First-principles data

Task: estimate the HSE06 result for the C_Si-Hᵢ associate in beta-silicon nitride (charge 0, spin 1/2, about Cs symmetry, nucleus: Si with 4 N at 1.72 to 1.77 Å, 2.72 Å from the atom with the most spin, mean of 2 alike) (remark: this charge is never the stable one).
Answer: ∫(ρ↑ − ρ↓) dV over the atom's Voronoi cell 0.009 electrons, site-projected net spin of s character (PAW sphere) 0.003 electrons, site-projected net spin of p character (PAW sphere) 0.003 electrons and integrated d spin density inside the atomic PAW sphere 0.002 electrons

Task: estimate the PBEsol on HSE06 geometries result for interstitial Nb in diamond cubic Si [Fd-3m] (charge 0, spin 1/2, about C3v symmetry, nucleus: Si with 4 Si at 2.32 to 2.48 Å and 1 Nb at 2.46 Å, 2.46 Å from the atom with the most spin, mean of 3 alike) (remark: sensitive to the k-mesh).
Answer: ∫(ρ↑ − ρ↓) dV over the atom's Voronoi cell 0.023 electrons

Q: What does PBEsol on HSE06 geometries give for interstitial O in HfO2 [Pca21] (charge -1, spin 1/2, about C1 symmetry, nucleus: Hf with 8 O at 2.05 to 2.32 Å, 4.31 Å from the atom with the most spin) (remark: this charge is never the stable one; the electron may be partly the host's own)?
A: The ∫(ρ↑ − ρ↓) dV over the atom's Voronoi cell is 0.022 electrons.

Task: estimate the PBEsol on HSE06 geometries result for the Si_C-Va_C associate in 4H-silicon carbide (4H polytype, charge -1, spin 1/2, on the quasi-cubic site of C and the quasi-cubic site of C, about C1 symmetry, nucleus: Si with 3 C at 1.90 to 1.96 Å, 2.89 Å from the atom with the most spin).
Answer: ∫(ρ↑ − ρ↓) dV over the atom's Voronoi cell 0.161 electrons